DFT results

Y6PdSb2 (space group P-62m, hexagonal)
functional: r2SCAN+rVV10
magnetisation μ0M: 0.21 T
spin polarization at EF: 22 %

CrCo2Ni9 (space group P4/mmm, tetragonal)
functional: DFT (r2SCAN)
magnetisation μ0M: 1.15 T
spin polarization at EF: -12 %

BaCa2YPt (space group P4/mmm, tetragonal)
functional: DFT (r2SCAN)
magnetisation μ0M: 0.015 T
spin polarization at EF: 13 %

Li4PaO5 (space group I4/m, tetragonal)
functional: DFT (r2SCAN)
magnetisation μ0M: 0.11 T
spin polarization at EF: -97 %